Calculated properties

crystal	symmetry	system	theory	remark	result	measured
TlAgSe	#62	-	a calculation of effective masses (r2SCAN on HSE06+D3's structure, without spin-orbit coupling)	-	m_h* along the lightest direction 0.44 m₀; maximum eigenvalue of the hole effective-mass tensor 0.69 m₀; splitting between the top two valence bands at the VBM 0.35 eV; minimum CB to CB+1 separation ΔE_min around the CBM 0.48 eV; smallest energy separation to the next band among states near the valence band maximum 0.02 eV	-
Bi₂O₂ICl	#99	-	r2SCAN+D4	or more	maximum eigenvalue of the hole effective-mass tensor 50 m₀	-
Na₂LiP	#194	-	hybrid DFT (HSE06)	-	calculated energy band gap 1.5 eV	-
Lu₃NiGa₃Ge₂	#189	-	DFT (r2SCAN)	-	calculated energy band gap 0.0 eV	-
Lu2OH2I2	R3m	-	r2SCAN with spin-orbit coupling	-	conduction-band-edge spin splitting calculated with r²SCAN 0.000 meV; fraction of the valence-band-edge spin texture along a single axis (r2SCAN) 50 %; r2SCAN spin splitting at the valence band maximum 11 meV; Rashba parameter at the conduction band minimum (r2SCAN) 0.01 eV Å; Rashba spin-orbit coupling strength at the top of the valence band in r2SCAN 0.18 eV Å	-
ScCr2Ga	Fm-3m	-	HSE06+D3	-	formation energy from the elements -0.4 eV atom⁻¹	-
BaSiO3	Cmc21	-	DFT (r2SCAN)	-	formation energy from the elements -3.2 eV atom⁻¹	BaSiO3 (P212121): formation enthalpy -1623.6 kJ/mol, or -3.3655 eV/atom (298 K)
Cs₃HgH₄F	#140	-	the Bethe-Salpeter equation (on r2SCAN's bands)	-	E_b^BSE (lowest singlet exciton) 0.562 eV; first bright exciton energy above S_1 0.000 meV; first bright exciton's total oscillator strength 1.19 per nm³; oscillator strength of the first bright exciton along its strongest polarization direction 3.6 per nm³; singlet–triplet exchange splitting of the lowest exciton 630.2 meV	-
MoPtAl	#216	-	DFT (r2SCAN)	-	width of the energy window where the principal components of Re ε differ in sign 0.00 eV; CIELAB chroma C*_ab 4; perceptual lightness L* 82; CIELAB a* -2; CIE 1976 colour parameter b* -3; smallest eigenvalue of the plasma frequency tensor 2.14 eV	-
TiPd₃Zn₂H	#123	-	isotropic Eliashberg theory in PBEsol	-	superconducting T_c within the isotropic approximation to Eliashberg theory 0.1 K	-
Hf₃Pd₄Bi₄	#121	-	r2SCAN with spin-orbit coupling	-	proportion of conduction band edge spin polarization along one axis, r2SCAN meta-GGA 50 %; valence-band-edge valley splitting calculated with r²SCAN 0.000 meV	-
Rb2MnCl4	I4/mmm	-	r2SCAN+rVV10	-	splitting between the top two valence bands at the VBM 0.26 eV; minimum CB to CB+1 separation ΔE_min around the CBM 0.01 eV; smallest energy separation to the next band among states near the valence band maximum 0.15 eV; absolute CBM offset between spin channels 0.00 eV; magnitude of the exchange splitting of the valence band edge 0.00 eV	-
AsPS3	P1	-	hybrid DFT (HSE06)	-	calculated minimum direct band gap 2.42 eV	-
ordered TlI₀.₅Br₀.₅	#166	-	r2SCAN+rVV10	-	formation energy from the elements -0.8 eV atom⁻¹	-
ZrSeS	#156	-	r2SCAN+rVV10	-	magnetization M 0.0 Bohr magnetons per atom	-
L12 Pt₃Pb	-	-	r2SCANh	-	formation energy from the elements -0.2 eV atom⁻¹	-
Ra₂Pb(BO₃)₂	#12	-	DD-r2SCANH with spin-orbit coupling	-	calculated energy band gap 4.8 eV	-
Rh₂BeH₂	#139	-	DFT (r2SCAN)	-	formation energy from the elements -0.2 eV atom⁻¹	-
pašavaite (Pd₃Pb₂Te₂)	-	-	r2SCAN+rVV10, from the Fermi surface	-	mean intraband plasma frequency 3.12 eV	-
ZrCd3	Pm-3m	-	DFT (r2SCAN)	-	formation energy from the elements -0.1 eV atom⁻¹	-
orthorhombic lead(II) fluoride	-	-	DFT (r2SCAN)	-	total (electronic + ionic) dielectric constant 40	PbF2 (phase not stated): static permittivity 26.3 (298 K)
Nb2TeSI2	Imm2	gap: G0W0, wavelength: 1064, thickness: 500	r2SCAN+rVV10	-	calculated Kane energy parameter of the lowest vertical band-to-band transition 0.02 eV	-
Sn₄Sb₃	#166	-	r2SCAN+rVV10	-	theoretical density 6.87 g cm⁻³; E_hull (compound itself excluded from the hull) 3 meV/atom; cohesive energy of the solid 3.19 eV atom⁻¹; DOS at E_F 0.31 per eV per atom	-
SmThN₂Br	#10	-	DFT (r2SCAN)	-	r2SCAN-BTE phonon thermal conductivity at 300 K, maximised over all directions 9.07 W/m-K; phonon mean free path at which the normalized cumulative κ_L reaches 0.5 (BTE with r2SCAN, T = 300 K) 34.5 nm; isotope-pure κ_ph at T = 300 K, averaged over directions (BTE, r2SCAN) 6.07 W/m-K; r2SCAN BTE 4ph share of heat-carrying phonon scattering at T = 300 K 13 %	-